formula, space group, case, theory, result
rhombohedral Hg₄SrZn₃O₈ (mercury strontium zinc oxide), "R3̄m, #166", -, r2SCAN+D3(BJ), electron effective mass 0.39 m_0
Cu2HgIn2S5, Cm, "(010) surface, 7.9 Å film", r2SCAN+rVV10, calculated band-gap energy 0.8 eV
hexagonal Hf₆MnAsP, "P6̄, #174", -, PBEsol, net magnetic moment μ 0.1 μB per atom
cubic Sr₂ZrAlO₆ (strontium zirconium aluminum oxide), "Fm3̄m, #225", "Mo_Zr defect, site fraction 1/4", r2SCAN+SOC, DOS within ~0.4 eV of E_F 0.318 states/eV per atom
tetragonal intermetallic Ca₂AgIn₅, "I4/mmm, #139", "neutral Hᵢ defect, 32-atom simulation cell", rev-vdW-DF2, DOS within ~0.4 eV of E_F 0.447 states/eV per atom
cubic intermetallic MgHfRhGa, "F4̄3m, #216", "neutral V_Hf defect, 32-atom simulation cell", r2SCAN+SOC, DOS within ~0.4 eV of E_F 0.483 states/eV per atom
monoclinic WMo₂S₃Te₃, "Cm, #8", -, PET-OMat-S+D3(BJ) (machine-learned potential), shear modulus (VRH average) 44.52 GPa; Young's modulus (Voigt–Reuss–Hill average) 110.3 GPa; polycrystalline Poisson's ratio ν (Hill average) 0.239
trigonal NbGe₂ (niobium germanide), "P3₂12, #153", "Ag_Ge defect, site fraction 1/18", r2SCAN, a 4.986 angstrom; lattice parameter c 6.818 angstrom; average distance from the dopant site to its 10 nearest neighbors 2.822 angstrom; per-atom volume change ΔV/V_0 0.797 %